First-principles data

ordered CuIn<sub>0.5</sub>Al<sub>0.5</sub>S<sub>2</sub> [No. 121] | PBE0 | V/N: 20.0 Å^3/atom